DFT results

r2SCAN+rVV10//rev-vdW-DF2 gives the reaction of Al(CH3)* with H* forming Al* and CH4* on Al/Co-terminated CoAl(110) (remark: the same calculation in rev-vdW-DF2 missed its lab check; a lower path, on which other bonds change too, may exist; the slab's lower magnetic state isn't used) an activation barrier from the separately adsorbed reactants of 2.15 eV.
r2SCAN-D4//ωB97X-D3(BJ) gives the gas-phase dissociative ionization e⁻ + Ti(OMe)4(OH2) → Ti(OMe)4⁺ + H2O + 2 e⁻ (remark: not checked against measurements) a thermochemical threshold energy at 0 K of 8.91 eV.
PBEsol predicts that randomly placed B atoms on C sites in TaC in Fm-3m (2.9 per 100 lattice sites, or 6% of the C sites) has a density of states at the Fermi level of 0.31 states/(eV atom).
rev-vdW-DF2 gives the band of the O-H stretch of OH bonded to two Al (one mode per cell) at the reacting site before the step O-H* + O-MoF5* → (O)2MoF4* + HF (earlier: MoF6 binds at O-H and loses F as HF) on hydroxylated α-Al2O3(0001) surface with 15.3 bridging OH groups per nm² (cell area 1.4 nm²) (remark: such values missed their lab check in r2SCAN+rVV10) a harmonic wavenumber of 3725 cm-1.
r2SCAN predicts that an interstitial silicon atom (Si_i) in indium phosphide (net charge +2 e) has an on-site force constant of Si (in any direction) of 6.8 eV/Å².
RPBE on rescaled PBEsol geometries predicts that the (2 2 -1) facet of molybdenum disilicide (C11b structure, unreconstructed, vicinal to (110), second lowest-energy edge termination in PBEsol at midway chemical potentials, whose least coordinated atom is Si with 5 neighbours, stoichiometric) (remark: not checked against measurements) has a work function of 4.16 eV.
transition-state theory with Eckart tunneling on r2SCAN-D4//ωB97X-D3(BJ) predicts that the gas-phase protolysis SiCl(CH3)3 + HCOOH → SiCl(CH3)2(OCHO) + CH4 (remark: the same calculation in ωB97M-V missed its lab check on rates) has a log10 of the rate constant in cm³ molecule⁻¹ s⁻¹ (100 °C, high-pressure limit) of -34.0, a log10 of the rate constant in cm³ molecule⁻¹ s⁻¹ (200 °C, high-pressure limit) of -30.1, a log10 of the rate constant in cm³ molecule⁻¹ s⁻¹ (300 °C, high-pressure limit) of -27.5 and a log10 of the rate constant in cm³ molecule⁻¹ s⁻¹ (400 °C, high-pressure limit) of -25.6.
HSE06 on r2SCAN geometries predicts that an O atom (bonded to 2 In and 1 Ga; 3.44 Å from the defect) at interstitial H (charge +1; as a hydroxyl; nearest metals In at 2.7 Å, In at 2.7 Å, Ga at 2.8 Å, In at 2.8 Å and In at 2.9 Å) in amorphous oxide of In and Ga in the atomic ratio 1:1 (remark: such values missed their lab check; a learned potential made the glass; includes a lasting rearrangement of the glass) has a quadrupole coupling C_Q of ¹⁷O of 5.09 MHz.
ωB97M-V//ωB97X-D3(BJ) predicts that the gas-phase dissociative ionization e⁻ + AlH2Ph → AlHPh + H⁺ + 2 e⁻ (remark: not checked against measurements) has a thermochemical threshold energy at 0 K of 17.16 eV.
a collision-limit estimate on PBE0-D3(BJ) gives the gas-phase reaction ReCp(CO)2(PEt3) → ReCp(CO)(PEt3) + CO (remark: not checked against measurements) a log10 of an upper bound on the high-pressure rate constant in s⁻¹ (200 °C) of -16.1, a log10 of an upper bound on the high-pressure rate constant in s⁻¹ (300 °C) of -10.1 and a log10 of an upper bound on the high-pressure rate constant in s⁻¹ (400 °C) of -5.9.
transition-state theory on rev-vdW-DF2//r2SCAN+rVV10 predicts that bis(cyclopentadienyl)ruthenium adsorbed on pristine (100) surface of TiN (1.16 nm² supercell) (remark: not checked against measurements) has a Arrhenius activation energy of molecular desorption (250 °C) of 0.51 eV, a log10 of the rate constant of molecular desorption in s⁻¹ (150 °C) of 9.9, a log10 of the rate constant of molecular desorption in s⁻¹ (250 °C) of 11.1, a log10 of the rate constant of molecular desorption in s⁻¹ (350 °C) of 11.8 and a log10 of the rate constant of molecular desorption in s⁻¹ (450 °C) of 12.4.
LDA + Kubo-Greenwood on PBEsol geometries predicts that Ni randomly substituted for Al in nickel monoaluminide in Pm-3m, #221 (c = 11.8/100 per lattice site, or 24% relative to Al sites only, static ions, directional average) (remark: not checked against measurements; a cell changed shape, which a film might not allow) has a residual resistivity of 34.2 μΩ cm and a residual resistivity per defect concentration of 2.9 μΩ cm per % of sites.
transition-state theory on rev-vdW-DF2//r2SCAN+rVV10 predicts that the reaction HfCl4 → HfCl3* + Cl* at a full inhibitor layer of thiophene (bound by thiophene → C4H4S*; 2.7 per nm²), less one molecule per cell, on bare W(110) slab (surface cell area 1.48 nm², p = 10 Pa) (remark: not checked against measurements; an unconfirmed saddle; the product can fall back, so it assumes a further step that takes 1 s; with estimated vibrations) has a log10 of the net rate per site in s⁻¹, ignoring competing reactions (150 °C) of -5.1, a log10 of the net rate per site in s⁻¹, ignoring competing reactions (250 °C) of -4.1 and a log10 of the net rate per site in s⁻¹, ignoring competing reactions (350 °C) of -3.3.
r2SCAN-D4//ωB97X-D3(BJ) gives the gas-phase dissociative electron attachment e⁻ + AlOBr → AlBr⁻ + O (remark: not checked against measurements) a thermochemical threshold energy at 0 K of 4.13 eV.
harmonic transition-state theory on r2SCAN+rVV10//rev-vdW-DF2 predicts that the surface reaction CCCHCHCHCC* + O* ⟶ CCCHCCHCC* + OH* on the Ru(10-15) slab (remark: the same calculation in rev-vdW-DF2 missed its lab check on barriers) has a log10 of the forward rate constant in s⁻¹ (200 °C, per site at unit coverages) of -0.6, a log10 of the forward rate constant in s⁻¹ (300 °C, per site at unit coverages) of 1.8, a log10 of the forward rate constant in s⁻¹ (400 °C, per site at unit coverages) of 3.6 and a log10 of the backward rate constant in s⁻¹ (300 °C, per site at unit coverages) of 2.4.
r2SCAN molecular dynamics gives the recoil ejection of F from the surface of fluorinated monoclinic HfO2(-111), with 18.3 F per nm² (kick along the outward normal to the F atom, which has 2 F-Hf bonds to the surface and lies 0.78 Å below the highest atom, 1.31 nm² cell at 0 K) (remark: not checked against measurements) a threshold recoil energy of 8.26 eV and a ratio of the threshold recoil energy to the frozen-atom removal energy of 1.14.
r2SCAN+rVV10 predicts that MgCp2 adsorbed on amorphous Si3N4 with 4.3 NH2 and 4.3 NH per nm² (coverage 0.86 per nm², intact) (remark: partly dissociated, with a bond stretched by over 18%; one small patch, and a learned potential made the glass; the surface is metastable, as it has a lower form) has a shortest bond from adsorbate Mg to surface N of 2.18 Å, a largest change in Mg-C bond length on adsorption of 1.380 Å and a largest change in C-C bond length on adsorption of -0.018 Å.
rev-vdW-DF2 predicts that C out-diffusion at the Mo(110) surface (1.8 C/nm², subsurface (≤ 2.15 Å deep) → surface, most stable site of each) has an overall barrier (without zero-point energy) of 1.03 eV, a zero-point correction to the barrier of -0.04 eV and a rate prefactor (300 °C) of 9.2e+12 s⁻¹.
r2SCAN gives an In atom (neighbours O at 2.10, 2.12, 2.14, 2.22, 2.36 and 2.46 Å; nearest metal Zn at 3.07 Å; 3.0 Å from the defect) at an O vacancy (charge +2; the missing O was bonded to 2 In and 1 Ga; nearest metals In at 2.5 Å, Ga at 3.0 Å, In at 3.0 Å, Zn at 3.1 Å and In at 3.3 Å) in low-density amorphous InGaZnO4 (5.53 g/cm³) (remark: not checked against measurements; a learned potential made the glass; without the cell's charged background, about 0.2 eV higher per unit of positive charge; with the core hole its sign may differ) an initial-state In 1s binding-energy shift (relative to its element's mean in the defect-free film) of 0.16 eV and an initial-state In 1s binding-energy shift (relative to the same atom without the defect) of 0.42 eV.
rev-vdW-DF2 gives the elementary step CHNC(CH3)NC* + * → CNC(CH3)NC* + H* on Ni(111) (remark: this method missed its lab check) an activation barrier from the adsorbed reactant of 0.18 eV.
r2SCAN + spin-orbit coupling predicts that LaCuGe2 in Cmcm, #63 (r2SCAN-optimized geometry with lattice parameters c < a < b) has a product ρλ of resistivity and mean free path (constant mean free path, along a) of 20.5 ×10⁻¹⁶ Ω m², a product ρλ of resistivity and mean free path (constant mean free path, along b) of 41.5 ×10⁻¹⁶ Ω m², a product ρλ of resistivity and mean free path (constant mean free path, along c) of 23.3 ×10⁻¹⁶ Ω m² and a product ρλ of resistivity and mean free path (constant mean free path, from the conductivity's mean over directions) of 25.9 ×10⁻¹⁶ Ω m².
HSE06 predicts that the complex formed by an oxygen self-interstitial and an oxygen self-interstitial (O_i–O_i) in beta-gallium oxide (charge +1, spin 1/2, about C1 symmetry, nucleus: O with 1 O at 1.31 Å and 2 Ga at 2.03 to 2.08 Å, 1.31 Å from the atom with the most spin) (remark: this charge is never the stable one) has a net p spin on the atom (in its PAW sphere) of 0.334 electrons.
ωB97X-D3(BJ) predicts that gaseous ZrCl4(OMe2)⁺ (doublet, cation of: tetrachloro(dimethyl ether)zirconium) has a largest Cl-Zr-O angle of 147 degrees.
scalar-relativistic r2SCAN gives an isolated pair of neutral Zn and In atoms (lowest electronic state found, spin-unrestricted) an expectation value of S² (1.3 Å apart) of 3.76, an expectation value of S² (1.4 Å apart) of 3.76, an expectation value of S² (1.5 Å apart) of 3.76, an expectation value of S² (1.6 Å apart) of 0.76, an expectation value of S² (1.8 Å apart) of 0.76 and an expectation value of S² (2 Å apart) of 0.76.
RPBE ΔSCF on r2SCAN+rVV10 geometries predicts that a surface Co atom (bonded to 9 Co, and to 2 F of the adsorbate; 0.2 Å above the adsorbate-free surface's top heavy atom) beside reacted NF3 (split into N (on Co) and 3 × F (on Co)) on Co(0001) (clean surface) (1.19 nm⁻² coverage) (remark: its lab check passed, but had no case like this; other products may be lower; about the mean of a spin-split line) has a core-level Co 2p3/2 binding-energy shift (relative to the substrate's own line) of -0.29 eV.
LC-ωPBE-D3(BJ)/SMD//B3LYP-D4 gives CH3C(O)OOH + SiH(OH)(SiH3)2 → CH3COOH + Si(OH)2(SiH3)2 (in water) (undissociated solutes at 1 mol L⁻¹ in pure water, no explicit solvent molecules) (remark: checked against only a few measurements) a Gibbs energy of reaction at 25 °C of -435.6 kJ/mol.
DD-r2SCAN + one-dimensional multiphonon theory with HSE06 coupling gives nitrogen at a substitutional site (N_Si) in silicon (spin-polarized, total moment 1 μB at charge state 0 and 0 μB at charge state -1) (remark: from an extrapolated curve; other routes probably dominate; such values missed their lab check badly, and real capture can be far faster) a direct multiphonon capture cross-section at 300 K (hole capture at charge -1) of 9.1e-19 cm².
B2GP-PLYP-D3(BJ)//ωB97X-D3(BJ) gives gaseous MoCp(allyl)(CO) (name: (allyl)(carbonyl)(cyclopentadienyl)molybdenum) (remark: a ground state's spin is unsure) an electronic energy of the triplet relative to the singlet of 0.29 eV.
DD-r2SCAN predicts that a silicon self-interstitial (Si_i) in zinc-blende SiGe in F-43m, #216 (chemically ordered alloy, total spin moment of 0 μ_B in the +2 charge state and 1 μ_B in the +1 charge state) (remark: it has rearranged away from the named sites; one charge is never the lowest (negative U); such values missed their lab check) has a vertical emission energy if radiative (electron capture at charge +2) of 0.34 eV and a vertical photoionization energy (hole release from charge +2) of 0.76 eV.
r2SCAN+rVV10 predicts that the band of the antisymmetric Si-H stretch of SiH2 bonded to I and O (one mode per cell) at the reacting site before the step O-SiH2I* + H2O → O-SiH2(OH)* + HI (earlier: SiH2I2 binds at O-H and loses I as HI) on SiO2(101) (α-cristobalite, 4.9 single silanols/nm²) (cell area 1.6 nm²) has a mean length of the stretching bonds of 1.472 Å and a Cartesian force constant between the bond's two atoms (along the bond) of 17.8 eV/Å².
r2SCAN predicts that the complex formed by a nitrogen vacancy and a tin atom occupying a gallium lattice site (V_N–Sn_Ga) in gallium nitride (spin-polarized, total moment 0 μB at charge state +2 and 1 μB at charge state +1) (remark: from an extrapolated curve; such values missed their lab check) has a relaxation energy (charge +1, from the geometry of charge +2) of 0.59 eV and a Huang Rhys factor (charge +1, from the geometry of charge +2) of 21.
HSE06 on r2SCAN geometries predicts that tetragonal SnO2 (P42/mnm) with 2.08% of the O atoms replaced by F (1.1×10²¹ cm⁻³) (periodically doped with neutral impurities, r2SCAN cell parameters from before doping, excluding SOC) (remark: not checked against measurements) has a number of free electrons per dopant of 1 and a calculated band gap of the undoped host of 2.828 eV.